DFT results

Crystal	Symmetry	Functional	Remark	E_form [eV per atom]
Cl₂FPb	#139	MS2	doubtful: it includes the strain energy of another functional's geometry	-1.2
Mg-Y-Pd-Rh compound MgYPdRh	#216	SG4	-	-0.7
LaNPdSi	#129	r²SCAN+SOC	-	-1.3
Nb-Ru-Cu compound Nb₂RuCu	#65	GGA-PBEsol	-	0.0
strontium silver phosphide (Sr₂AgP)	#166	rMS-RPBEl	-	-0.7
Al₃CuSi₂Y₃	#189	BLYP	-	-0.6
Zr-Ru-Pd compound Zr₄RuPd	#123	revTPSS	-	-0.4
C2GeSi7	R3m	SCAN+rVV10	doubtful: it includes the strain energy of another functional's geometry	0.3